Simulation summary

- SnGeTe4 (Cmc21): DFT-LDA near-Fermi-level density of states (DOS, window half-width ≈ 0.4 eV) 0.486 states/eV per atom
- orthorhombic Ag₂Co₂AlGaO₆ (Pmm2, No. 25), biaxially strained by +1.2% in the (001) plane: GGA-PBE (remark: not the ground state) near-Fermi-level density of states (DOS, window half-width ≈ 0.4 eV) 0.421 states/eV per atom, spin polarization around the Fermi energy -89.84 %, highest spin magnetic moment among all atomic sites 2.395 μB, strain energy per atom 2.355 meV per atom, direction-averaged in-plane stress σ_ip (positive for tension) 1.934 GPa
- spinel LiTi₂O₄, biaxially strained by +4.5% in the (001) plane: GGA-PBEsol near-Fermi-level density of states (DOS, window half-width ≈ 0.4 eV) 0.338 states/eV per atom, strain energy per atom 24.52 meV per atom, direction-averaged in-plane stress σ_ip (positive for tension) 8.028 GPa
- cubic Fe₃O₄ (Fd-3m, No. 227), biaxially strained by +0.8% in the (110) plane: TPSS (remark: not the ground state) near-Fermi-level density of states (DOS, window half-width ≈ 0.4 eV) 0.705 states/eV per atom, spin polarization around the Fermi energy -96.07 %, highest spin magnetic moment among all atomic sites 3.496 μB [experiment: unstrained Fe3O4 (Fd-3m): ordered moment = 3.82 μB (single crystal, for Fe, 298 K, A (tetrahedral) site, 1.2% Ti, room temperature uncertain)]
- trigonal Sn₃SiTe₈ (P-3m1, No. 164): PBE+D3(BJ) near-Fermi-level density of states (DOS, window half-width ≈ 0.4 eV) 0.538 states/eV per atom
- rhombohedral CoNi₄Si₁₀ (R-3m, No. 166), +1% axial strain in the [0001] direction: DFT-LDA near-Fermi-level density of states (DOS, window half-width ≈ 0.4 eV) 0.223 states/eV per atom, strain energy per atom 1.059 meV per atom, uniaxial stress (tension positive) 2.539 GPa
- Hf2CN (C2/m), R-3m order: GGA-PBE near-Fermi-level density of states (DOS, window half-width ≈ 0.4 eV) 0.229 states/eV per atom, energy relative to the C2/m ordering -7.308 meV per atom
- trigonal HfZrN₂ (P3m1, No. 156): GGA-PBE near-Fermi-level density of states (DOS, window half-width ≈ 0.4 eV) 0.255 states/eV per atom
- monoclinic IrPt₄Al₇ (P2/m, No. 10), at 16 GPa: GGA-PBE near-Fermi-level density of states (DOS, window half-width ≈ 0.4 eV) 0.310 states/eV per atom
- hexagonal Zr₂Fe₃Ge (P6₃/mmc, No. 194): GGA-PBE near-Fermi-level density of states (DOS, window half-width ≈ 0.4 eV) 0.591 states/eV per atom, spin polarization around the Fermi energy -7.33 %, highest spin magnetic moment among all atomic sites 1.701 μB
- trigonal In₃Al₃N₄P₂ (P3m1, No. 156): MS2 near-Fermi-level density of states (DOS, window half-width ≈ 0.4 eV) 0.070 states/eV per atom
- trigonal CrWN₂ (P3m1, No. 156), ordered, space group P3m1, 6% unlike pairs: GGA-PBEsol near-Fermi-level density of states (DOS, window half-width ≈ 0.4 eV) 0.555 states/eV per atom
- monoclinic WMn₃Co₄P₄ (Pm, No. 6), biaxially strained by +2.25% in the (100) plane: GGA-PBEsol near-Fermi-level density of states (DOS, window half-width ≈ 0.4 eV) 0.635 states/eV per atom, spin polarization around the Fermi energy -12.81 %, highest spin magnetic moment among all atomic sites 2.849 μB
- WTi3S3Se5 (Pm): optB86b-vdW near-Fermi-level density of states (DOS, window half-width ≈ 0.4 eV) 0.528 states/eV per atom
- hexagonal Nb₄AlC₃ (P6₃/mmc, No. 194), +0.75% axial strain in the [1-100] direction: GGA-PBE near-Fermi-level density of states (DOS, window half-width ≈ 0.4 eV) 0.286 states/eV per atom
- monoclinic CdMnPI (Cm, No. 8), biaxially strained by +2% in the (001) plane: optB86b-vdW near-Fermi-level density of states (DOS, window half-width ≈ 0.4 eV) 0.410 states/eV per atom, highest spin magnetic moment among all atomic sites 3.296 μB
- tetragonal HfTiN₂ (P4/mmm, No. 123), +4.5% shear deformation between [110] and [001]: GGA-PBE near-Fermi-level density of states (DOS, window half-width ≈ 0.4 eV) 0.382 states/eV per atom, strain energy per atom 9.700 meV per atom, shear stress σ_s 6.237 GPa
- monoclinic Zr₃Nb₂O₁₀ (C2/m, No. 12): GGA-PBEsol (remark: doubtful: the average over energy may be far from the value at the Fermi level itself, and can even change the other way) near-Fermi-level density of states (DOS, window half-width ≈ 0.4 eV) 0.483 states/eV per atom
- trigonal Ge₂SbInTe₅ (P3m1, No. 156): r²SCAN near-Fermi-level density of states (DOS, window half-width ≈ 0.4 eV) 0.238 states/eV per atom
- trigonal Ni₄Ag₅Sn₃ (P3m1, No. 156), at 6 GPa: GGA-PBEsol near-Fermi-level density of states (DOS, window half-width ≈ 0.4 eV) 0.493 states/eV per atom
- orthorhombic Al₂B₄N₅As (Amm2, No. 38): rev-vdW-DF2 (remark: doubtful) near-Fermi-level density of states (DOS, window half-width ≈ 0.4 eV) 0.158 states/eV per atom
- tetragonal Nb₅Si₃ (I4/mcm, No. 140), cell parameters taken from Nb₅Ge₃: LDA (VWN) near-Fermi-level density of states (DOS, window half-width ≈ 0.4 eV) 0.456 states/eV per atom
- monoclinic CoNiSi₄ (C2/m, No. 12), biaxially strained by -1.6% in the (001) plane: r²SCAN near-Fermi-level density of states (DOS, window half-width ≈ 0.4 eV) 0.161 states/eV per atom
- RuTaO4 (P21/c): LAK (remark: doubtful) near-Fermi-level density of states (DOS, window half-width ≈ 0.4 eV) 0.325 states/eV per atom, spin polarization around the Fermi energy -91.67 %
- rhombohedral TaNb₂WCo₈ (R3m, No. 160), spin-restricted: GGA-PBE near-Fermi-level density of states (DOS, window half-width ≈ 0.4 eV) 1.581 states/eV per atom, total energy with respect to the ferromagnetically initialised solution 1.60 meV per Co atom
- trigonal GeBiIn₃Te₇ (P3m1, No. 156): rVV10 near-Fermi-level density of states (DOS, window half-width ≈ 0.4 eV) 0.324 states/eV per atom
- K2Sr8Si3S5 (Fmm2): PBE+SOC (remark: doubtful: the average over energy may be far from the value at the Fermi level itself, and can even change the other way) near-Fermi-level density of states (DOS, window half-width ≈ 0.4 eV) 0.471 states/eV per atom
- HfZrTa2Te8 (P2/m), +2.4% uniaxial strain along [010]: DFT-LDA near-Fermi-level density of states (DOS, window half-width ≈ 0.4 eV) 0.486 states/eV per atom
- hexagonal TaMo₃Te₈ (P-6m2, No. 187): rev-vdW-DF2 (remark: doubtful) near-Fermi-level density of states (DOS, window half-width ≈ 0.4 eV) 0.272 states/eV per atom
- orthorhombic W₂ZrN₃ (Immm, No. 71): GGA-PBEsol near-Fermi-level density of states (DOS, window half-width ≈ 0.4 eV) 0.522 states/eV per atom
- trigonal W₂MoReS₈ (P3m1, No. 156), ε_biax = +1.6% in the (11-20) plane, all other strains zero: optB88-vdW near-Fermi-level density of states (DOS, window half-width ≈ 0.4 eV) 0.257 states/eV per atom
- ZrTa3Si2 (Pmc21), +3% biaxial strain in the (001) plane, other dimensions held: GGA-PBE near-Fermi-level density of states (DOS, window half-width ≈ 0.4 eV) 0.620 states/eV per atom, strain energy per atom 38.48 meV per atom, direction-averaged in-plane stress σ_ip (positive for tension) 11.32 GPa